{"formula": "iron niobium nitride (Fe3NbN4)", "sg": "Pm-3m, No. 221", "xc": "r²SCAN", "total magnetic moment per atom [Bohr magnetons per atom]": 0.00}
{"formula": "ordered Sn0.5Ge0.5S", "sg": "Cm, No. 8", "xc": "r2SCAN+rVV10", "mass density [g cm⁻³]": 4.61, "energy relative to competing phases [meV/atom]": 32, "energy of cohesion [eV/atom]": 3.80}
{"formula": "PH2F3", "sg": "P1", "xc": "r2SCAN+D4", "mass density [g cm⁻³]": 2.12}
{"formula": "lanthanum copper silicide (LaCu4Si2)", "sg": "Cmmm, No. 65", "xc": "r²SCAN", "shear modulus [GPa]": 65.9, "E [GPa]": 167}
{"formula": "cubic antiperovskite Ca3OSi", "xc": "r2SCAN+rVV10", "formation enthalpy [eV/atom]": -1.67}
{"formula": "CdZrF6", "sg": "Fm-3m", "xc": "PBE0", "calculated minimum direct energy gap [eV]": 9.31, "mass density [g cm⁻³]": 3.46, "energy relative to competing phases [meV/atom]": -37}
{"formula": "vanadium nitride (V2N3)", "sg": "P-3m1, No. 164", "xc": "r²SCAN", "formation enthalpy [eV/atom]": -0.73}
{"formula": "gadolinium zirconium nitride (GdZrN2)", "sg": "R-3m, No. 166", "xc": "PBE", "B0 [GPa]": 197}
{"formula": "AlB4NO6", "sg": "P63mc, No. 186", "xc": "r²SCAN", "high-frequency dielectric constant ε∞ (r2SCAN)": 3.00}
{"formula": "C3Lu2N6", "sg": "R32, No. 155", "xc": "r2SCAN+rVV10", "total magnetic moment per atom [Bohr magnetons per atom]": 0.00}
{"formula": "strontium calcium magnesium phosphide (SrCaMgP2)", "sg": "Cmc21, No. 36", "xc": "HSE06", "calculated minimum direct energy gap [eV]": 2.28, "mass density [g cm⁻³]": 2.81}
{"formula": "B2Li2S5", "sg": "Fmm2, No. 42", "xc": "TASK", "excess of the minimum direct energy gap over Eg (DFT, TASK functional) [eV]": 0.25}